| compound | symmetry | system | method | remark | result |
|---|---|---|---|---|---|
| amorphous InGaZnO4 of low density (5.24 g/cm³) | - | In atom (with a share of the trapped electrons; neighbours O at 2.10, 2.13 and 2.25 Å; nearest metal In at 3.03 Å; 3.24 Å from the defect) at an O vacancy holding one H (charge -1; as H on metal; the missing O was bonded to 2 Ga and 2 Zn; nearest metals Ga at 1.8 Å, Zn at 2.5 Å, Ga at 2.9 Å, In at 3.3 Å and Zn at 3.5 Å) | LAK on r2SCAN geometries | such values missed their lab check, which had only other elements; a learned potential made the glass; it may ionize in a larger cell; metals trap two of the electrons, and in HSE06 such forms are almost never as stable as charge +1; includes a lasting rearrangement of the glass | ¹¹⁵In C_Q 269 MHz; quadrupolar asymmetry 0.86 |
| bare W(110) | - | SiH2I2 adsorbed on a full inhibitor layer of (dimethylamino)trimethylsilane (bound by SiMe3(NMe2) → SiC5H14N* + ½ H2; 2.0 per nm²), less one molecule per cell,, 1.48 nm² cell, gas at 10 Pa | transition-state theory on optB88-vdW//r2SCAN+rVV10 | not checked against measurements; with estimated vibrations | log10 of the equilibrium fractional coverage by the intact molecule at 400 °C, ignoring reactions 0.0 |
| polar orthorhombic (Pca21) Hf0.5Zr0.5O2 with Ga on 6.25% of the cation sites and Ta on 6.25% of the cation sites | - | stress-free, one quasi-random Hf14Zr14Ga2Ta2O64 cell, uniform polarization reversal with the polar and spacer layers swapping roles | LDA | not checked against measurements | energy difference between the reversed and initial states at fixed dopant positions 8.4 meV per formula unit; switched charge density along c divided by two (P$_{s}$) 53.1 μC/cm2 |
| bixbyite In2O3 | Ia-3 | Ru migration by the interstitial mechanism, path: the lowest for long-range travel, charge +2 | r²SCAN | a change of spin could lower the barrier; a rival form or path lies close; the supercell may bias an open shell's anisotropy; a doubtful electronic state; not checked against measurements | migration energy E$_{m}$ at ΔV/V$_{0}$ = -1.5% (hydrostatic) 2.353 eV; migration energy E$_{m}$ at ΔV/V$_{0}$ = +1.5% (hydrostatic) 2.052 eV; activation energy for migration in the most favorable orientation, (001) biaxial strain of -2% 2.301 eV; activation energy for migration in the most favorable orientation, (001) biaxial strain of +2% 1.865 eV; migration energy at -1% strain under uniaxial stress along [110], most favorable orientation 2.176 eV; migration energy at +1% strain under uniaxial stress along [110], most favorable orientation 2.115 eV |
| aqueous cleavage of the Si-O bond of Si(OSi(OH)3)2(OH)-OSi(OH)3 (a cluster model of SiO2) by HF2⁻ | - | microsolvated by 3 extra waters, 1 mol/L etchant, associative route | ωB97M-V/SMD//B3LYP-D4 | this method missed its lab check; the change with temperature is unreliable | largest free energy barrier at 80 °C measured from the reactants or any preceding minimum 56.6 kJ/mol; base-10 logarithm of the per-bond Eyring rate in s⁻¹ at 80 °C and an etchant concentration of 1 mol L⁻¹ 4.5 |
| amorphous Si$_{3}$N$_{4}$ with surface densities of 4.3 NH$_{2}$ and 4.3 NH per nm² | - | tetrakis(dimethylamido)molybdenum adsorbed on a full inhibitor layer of acetylacetone (enol) (bound by Hacac + NH2* → C5H7O2* + NH3; 3.4 per nm²), less one molecule per cell,, 1.16 nm² surface unit cell | transition-state theory on optB88-vdW//r2SCAN+rVV10 | not checked against measurements; one patch of a glass that a learned potential made; the slab has a lower form; with estimated vibrations | k$_{B}$ T² d ln k$_{des}$/dT for molecular desorption at 250 °C 1.23 eV; log10 of the molecular desorption rate constant in s⁻¹ at 150 °C 5.1; log10 of the molecular desorption rate constant in s⁻¹ at 250 °C 7.9; log10 of the molecular desorption rate constant in s⁻¹ at 350 °C 9.8 |
| Mg,O-codoped wurtzite Al$_{0.67}$Sc$_{0.33}$N with 4.17% of the cation sites occupied by Mg and 4.17% of the anion sites by O | - | zero pressure, single Al$_{30}$Sc$_{16}$Mg$_{2}$N$_{46}$O$_{2}$ SQS realization, uniform (no nucleation or domain walls) switching through the layered hexagonal structure | HSE06 on r2SCAN+rVV10 geometries | not checked against measurements | switching barrier E$_{b}$ 69.2 meV per formula unit |
| amorphous organosilicate dielectric (SiCOH) with a CH$_{2}$ bridge fraction of 0.25 (model composition Si$_{32}$C$_{16}$O$_{48}$H$_{32}$) | - | reaction Si-O + HCl → Si-Cl + H-O of one molecule with one Si-O bond, at a typical Si–O–Si linkage of 140°, breaking bond 1.63 Å, target Si bonded to 3 O and 1 C, leaving O to 2 Si | r2SCAN+rVV10 | barely checked against measurements; the glass is a bond-switching model; probably about 0.2 eV too low, to judge by coupled cluster on molecules; the attacked bond doesn't fully break | TS energy (relative to the isolated molecule and bare glass) 1.43 eV; reaction barrier measured from the molecule's most stable state beside the bond 1.78 eV |